DFT results

Formula & System & Method & Clamped-ion term e33^(0) [C m⁻²] & Internal-strain part of the piezoelectric stress constant e33 [C m⁻²] & Clamped-ion component C33 of the elastic tensor [GPa] \\
\hline
La,H-codoped polar orthorhombic Hf$_{0.5}$Zr$_{0.5}$O$_2$ (Pca2₁) with La on 6.25% of cation sites and H on 3.12% of anion sites & no applied stress, random alloy modelled by one Hf$_{15}$Zr$_{15}$La$_2$O$_{62}$H$_2$ SQS, single-domain, axis convention: 1 the longest axis, 3 parallel to P on the fluorite-referenced branch & r2SCAN+rVV10 & 0.59 & -2.16 & 418 \\